Calculated properties

Q: What does PBEsol give for Na1 Nb1 O2 (space group P63/mmc, no. 194)?
A: The max. Γ phonon freq. (computed cell) is 685.0 cm⁻¹.